ZnSc2O [R-3m, rhombohedral] was studied in BLYP, where its E_form equals -1.66 eV/atom.
Within HSE06, In3P2Sb [I4/mmm, tetragonal] (under an applied pressure of 3 GPa) is found to have a calculated Eg of 0.00 eV.
Within MACE-MPA-0 (machine-learned potential), Ba2AuN [Cmcm, orthorhombic] ((001) in-plane biaxial strain of -2%) is found to have an average volume per atom of 27.9 Å3/atom.
Within r²SCAN+rVV10, TiNb2WSe8 [Pmm2, orthorhombic] is found to have an electronic DOS in a window of about ±0.4 eV centered on the Fermi energy of 0.374 states/eV per atom, a spin polarization near the Fermi level of 14.08 % and a highest spin magnetic moment among all atomic sites of 0.466 μ_B.
Mg4Co2NiZn [R-3m] was studied in PBEsol, where its K0 equals 91 GPa.
As measured, KH2PO4 (I-42d) has a formation enthalpy of -1569 kJ/mol (298 K). KH2PO4 [Fdd2] was studied in mBEEF (remark: doubtful: it includes the strain energy of another functional's geometry), where its E_form equals -2.05 eV/atom.
Within GFN1-xTB (tight binding), Bi3SbTe6 [R-3m, rhombohedral] (under an applied pressure of 6 GPa) is found to have an average volume per atom of 27.5 Å3/atom.
GeBi2Se2Te2 [R-3m, rhombohedral] (under an applied pressure of 2 GPa) was studied in r²SCAN, where its electronic DOS in a window of about ±0.2 eV centered on the Fermi energy equals 0.415 states/eV per atom.
Within r²SCAN, CaCoSb2 [P4/nmm, tetragonal] (under an applied pressure of 4 GPa) is found to have a net magnetization of 0.21 μB per atom.
Sn2GeMgSe4 [Pm, monoclinic] was studied in r²SCAN (remark: doubtful: it includes the strain energy of another functional's geometry), where its E_form equals -0.58 eV/atom.
RuPd4IrSi3 [Amm2, orthorhombic] was studied in MACE-MPA-0 (machine-learned potential), where its E_form equals -0.56 eV/atom.
TaMn2Ga [Fm-3m, cubic] was studied in AM05, where its net magnetization equals 0.49 μB per atom.
Within r²SCAN, MnP-type IrSi [Pnma] (+4.5% uniaxial strain along [010], other dimensions held) is found to have an average nearest-neighbor distance of 2.421 Å, a minimum first-shell coordination distance d_min of Ir of 2.421 Å and a maximum distance from Ir to its first-shell neighbors of 2.615 Å.
Within rev-vdW-DF2, SnTeS4 [P-1, triclinic] ((100) in-plane biaxial strain of -1%) is found to have a mh* (harmonic average over directions) of 0.878 m₀, an E_strain of 1.147 meV per atom and an average in-plane normal stress (+ tensile, − compressive) of -0.698 GPa.
NpCuSbO [P4/nmm, tetragonal] (+3.6% [110]/[001] shear strain) was studied in PBEsol, where its average nearest-neighbor distance equals 2.424 Å, its minimum first-shell coordination distance d_min of Cu equals 2.566 Å and its maximum distance from Cu to its first-shell neighbors equals 2.921 Å.
Rh4AuMg3 [P4/mmm, tetragonal] was studied in r²SCAN, where its average volume per atom equals 15.0 Å3/atom.